Calculated properties

* monoclinic NbO<sub>2</sub> (space group P2<sub>1</sub>/c): r²SCAN closest Nb–O contact distance 2.02 Å
* orthorhombic BiInSe<sub>3</sub> (space group Cmc2<sub>1</sub>): r2SCAN+rVV10 closest In–Se contact distance 2.69 Å, closest Bi–Se contact distance 2.79 Å
* monoclinic YBiO<sub>4</sub> (space group P2/c): r²SCAN closest Bi–O contact distance 2.03 Å, closest Y–O contact distance 2.30 Å
* monoclinic ZrSeS (space group P2<sub>1</sub>/m): r2SCAN+rVV10 closest Zr–S contact distance 2.56 Å, closest Zr–Se contact distance 2.68 Å
* orthorhombic SrTcO<sub>3</sub>: r²SCAN closest Tc–O contact distance 2.00 Å, closest Sr–O contact distance 2.54 Å
* CaVF6 (space group P-1): r2SCAN+U closest V–F contact distance 1.84 Å, closest Ca–F contact distance 2.24 Å
* monoclinic Lu<sub>5</sub>Ru<sub>2</sub>O<sub>12</sub> (space group C2/m): r²SCAN closest Ru–O contact distance 1.94 Å, closest Lu–O contact distance 2.14 Å
* cubic Pb<sub>2</sub>LuAl<sub>3</sub>O<sub>8</sub> (space group Pn-3m): r²SCAN closest Al–O contact distance 1.73 Å, closest Lu–O contact distance 2.22 Å, closest Pb–O contact distance 2.35 Å
* chalcopyrite GaAlAs2 (space group I-42d): r²SCAN closest Al–As contact distance 2.46 Å, closest Ga–As contact distance 2.46 Å
* cubic WN<sub>2</sub> (space group Fd-3m): r²SCAN closest W–N contact distance 1.84 Å
* cubic PdSbTe (space group P2<sub>1</sub>3): r²SCAN closest Pd–Sb contact distance 2.71 Å, closest Pd–Te contact distance 2.77 Å
* Sr5Nb4O15 (space group P-3c1): r²SCAN closest Nb–O contact distance 1.85 Å, closest Sr–O contact distance 2.54 Å
* triclinic Bi<sub>2</sub>MgF<sub>12</sub> (space group P-1): r2SCAN+rVV10 closest Bi–F contact distance 1.96 Å, closest Mg–F contact distance 1.99 Å
* tetragonal Y<sub>2</sub>Ti<sub>2</sub>O<sub>5</sub>S<sub>2</sub> (space group I4/mmm): r²SCAN closest Ti–O contact distance 1.80 Å, closest Y–O contact distance 2.43 Å, closest Y–S contact distance 2.81 Å
* tetragonal CrVAsO<sub>6</sub> (space group P4<sub>2</sub>nm): r2SCAN+U closest As–O contact distance 1.84 Å, closest V–O contact distance 1.91 Å, closest Cr–O contact distance 1.95 Å
* triclinic SrCo<sub>2</sub>(AsO<sub>4</sub>)<sub>2</sub> (space group P-1): r2SCAN+U closest As–O contact distance 1.66 Å, closest Co–O contact distance 2.01 Å, closest Sr–O contact distance 2.53 Å
* tetragonal Sr3FeMoO7 (space group I4mm, tetragonal): r2SCAN+U closest Mo–O contact distance 1.83 Å, closest Fe–O contact distance 1.95 Å, closest Sr–O contact distance 2.37 Å
* KLi3PbO4 (space group P-1): r²SCAN closest Li–O contact distance 1.94 Å, closest Pb–O contact distance 2.07 Å, closest K–O contact distance 2.62 Å
* ZnSc<sub>2</sub>O<sub>4</sub> spinel: r²SCAN closest Zn–O contact distance 2.02 Å, closest Sc–O contact distance 2.11 Å
* tetragonal LiSr<sub>2</sub>CoN<sub>2</sub> (space group P4<sub>2</sub>/mnm): r²SCAN closest Co–N contact distance 1.79 Å, closest Li–N contact distance 2.01 Å, closest Sr–N contact distance 2.64 Å
* La4N2Se3 (space group C2/c): r2SCAN+rVV10 closest La–N contact distance 2.35 Å, closest La–Se contact distance 3.06 Å
* rhombohedral Cs<sub>3</sub>Tb<sub>2</sub>Br<sub>9</sub> (space group R-3c): r2SCAN+rVV10 closest Tb–Br contact distance 2.71 Å, closest Cs–Br contact distance 3.81 Å
* alpha-CdCrO<sub>4</sub>: r²SCAN closest Cr–O contact distance 1.61 Å, closest Cd–O contact distance 2.26 Å
* CuInSiSe4 (space group I-4): r2SCAN+rVV10 closest Si–Se contact distance 2.29 Å, closest Cu–Se contact distance 2.41 Å, closest In–Se contact distance 2.60 Å
* orthorhombic ZnScInS<sub>4</sub> (space group Imma): r²SCAN closest Zn–S contact distance 2.36 Å, closest Sc–S contact distance 2.58 Å, closest In–S contact distance 2.61 Å
* monoclinic KSbO<sub>2</sub> (space group C2/c): r²SCAN closest Sb–O contact distance 1.97 Å, closest K–O contact distance 2.66 Å
* orthorhombic ordered MgSe<sub>0.8</sub>S<sub>0.2</sub> (space group Immm): r²SCAN closest Mg–S contact distance 2.64 Å, closest Mg–Se contact distance 2.70 Å
* orthorhombic SrLaGa<sub>3</sub>O<sub>7</sub> (space group Cmm2): r²SCAN closest Ga–O contact distance 1.80 Å, closest La–O contact distance 2.41 Å, closest Sr–O contact distance 2.54 Å
* K2CdCr2O8·2H2O (space group P-1): r²SCAN closest O–H contact distance 0.98 Å, closest Cr–O contact distance 1.61 Å, closest Cd–O contact distance 2.26 Å, closest K–O contact distance 2.75 Å
* hexagonal Sc<sub>2</sub>MgN (space group P6<sub>3</sub>/mmc): r²SCAN closest Sc–N contact distance 2.22 Å, Mg–Mg nearest-neighbor distance 3.22 Å
* monoclinic V<sub>2</sub>O<sub>5</sub> (space group Cc): r²SCAN closest V–O contact distance 1.57 Å
* monoclinic Ag2HgS3SeSn (space group Cm): r2SCAN+rVV10 closest Sn–S contact distance 2.41 Å, closest Ag–S contact distance 2.50 Å, closest Sn–Se contact distance 2.55 Å, closest Hg–S contact distance 2.58 Å